Calculated properties

Formula & Space group & Theory & Remark & Onset of direct absorption at 1 per μm [eV] & Calculated onset above band gap [eV] & Onset of direct absorption at 10 per μm [eV] & Direct absorption at 589 nm [per μm] & Efficiency of an ideal solar cell 0.5 μm thick by direct absorption [%] \\
\hline
K2U3TaO12 & C2/m & r2SCAN+U shifted to the HSE06 gap & - & 4.18 & 1.27 & 4.44 & 0.00 & 1.0 \\
BiGaSnO5 & C2/c & r2SCAN shifted to the HSE06 gap & - & 3.77 & 0.62 & 4.03 & 0.00 & 0.7 \\
Bi₂(SO₄)₃ & No. 167 & r2SCAN shifted to the HSE06 gap & - & 5.41 & 0.03 & 5.86 & 0.00 & 0.0 \\
RbSrAsS₄ & No. 11 & r2SCAN+rVV10 shifted to the HSE06 gap & - & 3.28 & 0.17 & 4.01 & 0.00 & 2.4 \\
Na₂Tl₂OBr₂ & No. 139 & r2SCAN+rVV10 shifted to the HSE06 gap & - & 3.21 & 0.06 & 3.73 & 0.00 & 2.7 \\
Pm(SeO₃)Cl & No. 62 & r2SCAN shifted to the HSE06 gap & 4f levels left out & 6.10 & 0.08 & 6.10 & 0.00 & 0.0 \\
Fr₂PbF₈ & No. 12 & r2SCAN shifted to the HSE06 gap & - & 6.84 & 1.80 & 7.10 & 0.00 & 0.0 \\
C₄H₁₆Cl₂N₂O₁₀ & No. 14 & r2SCAN+rVV10 shifted to the HSE06 gap & - & 8.49 & 0.62 & 9.26 & 0.00 & 0.0 \\